First-principles data

amorphous InGaZnO4, O atom (bonded to 2 Ga and 1 Zn; 2.89 Å from the defect) at an O vacancy holding two H (charge 0; as two H on metals; the missing O was bonded to 1 Ga and 2 Zn; nearest metals Zn at 1.5 Å, Zn at 2.7 Å, Zn at 2.8 Å, Zn at 3.5 Å and Ga at 3.5 Å) by DFT (r2SCAN) (remark: not checked against measurements; a learned potential made the glass; the structure isn't a minimum in HSE06; includes a lasting rearrangement of the glass; with the core hole its sign may differ) -> initial-state O 1s binding-energy shift (relative to its element's mean in the defect-free film) -0.25 eV, initial-state O 1s binding-energy shift (relative to the same atom without the defect) -0.62 eV